Computed values

TlGeP in P3m1
functional: optPBE-vdW
average DOS within approximately ±0.2 eV of the Fermi level: 0.056 states/eV per atom

WTaN2 in Pmn21, no. 31
functional: DFT-PBEsol
average DOS within approximately ±0.2 eV of the Fermi level: 0.494 states/eV per atom

Al2GaCuIr2Ti3 in Amm2, no. 38
functional: DFT-PBEsol
average DOS within approximately ±0.2 eV of the Fermi level: 0.454 states/eV per atom
Voigt–Reuss–Hill shear modulus: 92.11 GPa
Young's modulus E in the Hill approximation: 235.7 GPa
νH: 0.280
speed of sound (longitudinal, polycrystalline): 5.767 km/s
isotropic aggregate VS: 3.190 km/s

Al2In2PSb3 in R3m, no. 160
functional: DFT-PBEsol
average DOS within approximately ±0.2 eV of the Fermi level: 0.053 states/eV per atom
Voigt–Reuss–Hill shear modulus: 24.20 GPa
Young's modulus E in the Hill approximation: 62.80 GPa
elastic constant C11: 84.94 GPa
elastic constant C12: 35.85 GPa
elastic constant C13: 30.47 GPa

MoSi2-type AlAu2 in I4/mmm, no. 139, biaxial ε∥ = +1%, (110) plane
functional: r2SCAN+SOC
average DOS within approximately ±0.2 eV of the Fermi level: 0.225 states/eV per atom
average Fermi velocity: 11.88 10⁵ m/s
E_strained − E_unstrained: 1.983 meV per atom
direction-averaged in-plane stress σip (positive for tension): 1.697 GPa

SnAg2MgSe4 in P-42m, no. 111
functional: DFT (LDA)
average DOS within approximately ±0.2 eV of the Fermi level: 0.121 states/eV per atom

Sn3STe5 in P3m1, no. 156
functional: vdW-DF
average DOS within approximately ±0.2 eV of the Fermi level: 0.696 states/eV per atom

WVNbTi in F-43m, no. 216, biaxial ε∥ = -0.75%, (001) plane
functional: PBEsol+SOC
average DOS within approximately ±0.2 eV of the Fermi level: 1.664 states/eV per atom
average Fermi velocity: 3.765 10⁵ m/s

ZrHf2N in Cmmm, no. 65, ε_[010] = +1.2%, uniaxial
functional: WC
average DOS within approximately ±0.2 eV of the Fermi level: 0.467 states/eV per atom
average Fermi velocity: 3.755 10⁵ m/s

Hf3Se4Te2 in P3m1
functional: HSE06+D3(BJ)
average DOS within approximately ±0.2 eV of the Fermi level: 0.102 states/eV per atom

Ni3IrY2 in R-3m, no. 166, constrained to the Sc2IrNi3 lattice
functional: DFT-PBEsol
average DOS within approximately ±0.2 eV of the Fermi level: 0.827 states/eV per atom
orientationally averaged ρλ figure of merit: 9.559 10⁻¹⁶ Ω m²
ρλ figure of merit for basal-plane transport: 9.564 10⁻¹⁶ Ω m²
ρ0 × λ (∥ c): 9.550 10⁻¹⁶ Ω m²

MoTa2N3 in R32, no. 155, uniaxial ε_[0001] = +2%, ε⊥ = 0
functional: rev-vdW-DF2
average DOS within approximately ±0.2 eV of the Fermi level: 0.410 states/eV per atom
E_strained − E_unstrained: 9.678 meV per atom
σ_uniaxial (tensile > 0): 14.56 GPa

RuSi2 in I4/mcm, no. 140, constrained to the CoSi2 lattice
functional: BLYP+SOC
average DOS within approximately ±0.2 eV of the Fermi level: 0.552 states/eV per atom

Nb2Pt in I4/mcm
functional: DFT-r2SCAN
average DOS within approximately ±0.2 eV of the Fermi level: 0.865 states/eV per atom

MgPd2Cu in Fm-3m
functional: DFT-PBEsol
average DOS within approximately ±0.2 eV of the Fermi level: 0.183 states/eV per atom
average Fermi velocity: 9.381 10⁵ m/s
Voigt–Reuss–Hill shear modulus: 54.55 GPa
Young's modulus E in the Hill approximation: 145.0 GPa
elastic constant C11: 175.6 GPa
elastic constant C12: 124.6 GPa

Cu8Ag in I4/mmm, no. 139, biaxial ε∥ = +2.4%, (001) plane
functional: DFT-HSE06
remark: doubtful: the k-mesh, or the interpolation on it, may be too coarse
average DOS within approximately ±0.2 eV of the Fermi level: 0.242 states/eV per atom